First-principles data

HSE gives orthorhombic ZrPdZn$_{2}$ [Imm2] an average DOS within approximately ±0.4 eV of the Fermi level of 0.353 states/eV per atom.

vdW-DF-cx predicts that monoclinic PtAgCu$_{3}$ [Cm] has an average DOS within approximately ±0.4 eV of the Fermi level of 0.346 states/eV per atom.

r2SCAN+rVV10 gives Ca2RuIrGaSi [Pmm2] an average DOS within approximately ±0.4 eV of the Fermi level of 0.334 states/eV per atom.

DFT-LDA predicts that monoclinic LuWO$_{4}$ [P2/c] has an average DOS within approximately ±0.4 eV of the Fermi level of 0.439 states/eV per atom.